First-principles data

We ran HSE06 on the (100) facet of V$_{4}$Al$_{3}$ (space group I4/mmm) (film thickness 6.2 Å) and found that its work function Φ is 3.44 eV. When a freestanding sheet of SbSeCl (space group R$\bar{3}$m) (1 monolayer) is calculated with r2SCAN+D3(BJ), the harmonic average of the effective mass of holes over crystal directions is 0.959 m0. When Ru$_{2}$CoNi$_{2}$Al$_{5}$ (space group P4/mmm) is calculated with r2SCAN, the lattice parameter a is 2.947 Å, the c is 14.22 Å, the density is 6.903 g cm⁻³, the average distance from each atom to its closest neighbor is 2.509 Å and the shortest interatomic distance d$_{min}$ is 2.481 Å. We ran PBEsol on the (100) facet of YCuO$_{3}$ (space group Pnma) (film thickness 9.3 Å) and found that its surface formation energy is 1.09 J/m². We ran HISS on the (0001) facet of Ti$_{6}$Bi$_{2}$N (space group P$\bar{3}$m1) (film thickness 9.6 Å) and found that its calculated band-gap energy is 0.00 eV. We ran HSE06 on the (100) surface of Cu2InAlSe4 (space group I-42m) (11.3 Å film) and found that its calculated minimum vertical band gap is 1.372 eV. We ran AM05 on K$_{2}$NaCrH$_{6}$ (space group Fm$\bar{3}$m) and found that its magnetization M is 0.30 Bohr magnetons per atom. When the (110) facet of HfSnS$_{3}$Se (space group Imm2) (film thickness 15.6 Å) is calculated with HSE06, the calculated minimum vertical band gap is 1.456 eV. We ran HSE06 on V substituting for Sc (site 1 of 2) in Sc2S3 (space group Fddd) (1 in 16) and found that its lattice parameter a is 7.405 Å, its lattice constant b is 10.40 Å, its c is 21.97 Å, its average distance from the impurity site to the 6 nearest atoms is 2.485 Å and its relative variation of the volume per atom is -0.880 %. We ran HSE06 on a neutral Al-site vacancy in Ag$_{7}$Al (space group Fm$\bar{3}$m) (supercell of 32 atoms) and found that its density of states within about 0.4 eV of the Fermi energy is 0.226 states/eV per atom. We ran HSE06 on Mo$_{5}$Al$_{3}$ (space group I4/mcm) and found that its density of states within about 0.4 eV of the Fermi energy is 0.441 states/eV per atom. When a freestanding sheet of GaAlSe$_{3}$ (space group Cmc2$_{1}$) (1 monolayer) is calculated with HSE06+D3, the calculated band-gap energy is 2.97 eV. When a neutral S-site vacancy (site 1 of 6) in HfSnPtS$_{6}$ (space group P3m1) (pure-element reservoirs, 36-atom supercell) is calculated with mBEEF (remark: doubtful: it includes the strain energy of another functional's geometry), the E$_{form}$ is 2.12 eV. We ran r2SCAN on the (010) facet of ZnP$_{2}$ (space group Pna2$_{1}$) (film thickness 5.1 Å) and found that its average distance from each atom to its closest neighbor is 2.213 Å, its distance between the top and bottom atomic planes of the slab is 3.792 Å and its shortest interatomic distance d$_{min}$ is 2.070 Å. When the (100) surface of Zr2Zn3 (space group Fdd2) (9.3 Å film) is calculated with PBEsol, the work function Φ is 3.85 eV. We ran r2SCAN on a (001)-oriented slab of Ta$_{2}$W$_{3}$ (approximately 8 Å thick, {100} in cubic notation, with niobium replacing the outermost tungsten) and found that its work function Φ is 3.96 eV.